Calculated properties

crystal  space group  system  functional  result
tetragonal BaFe9Sn4  I4/mcm, No. 140  -  PBE  maximum spin magnetic moment on a single atom 2.490 Bohr magnetons
orthorhombic Cd2MnS3  Imm2, No. 44  under uniaxial strain of +1.5% in the [010] direction  PBEsol  maximum spin magnetic moment on a single atom 4.114 Bohr magnetons; strain energy per atom 0.745 meV atom⁻¹; uniaxial normal stress (compression negative) 0.733 GPa